Computed values

r²SCAN predicts that ScZr2Sb [#82] (remark: the magnetic order is undecided) has a magnetization M of 0.1 μ_B/atom.